First-principles data

| Compound | Symmetry | Case | Theory | Remark | Hole effective mass m$_{h}$* harmonically averaged over directions [mₑ] |
|---|---|---|---|---|---|
| ordered Mg$_{0.5}$Cd$_{0.5}$PbO$_{2}$ | Pm | +5.4% shear strain between [001] and [010] | mBJ | doubtful | 2.886 |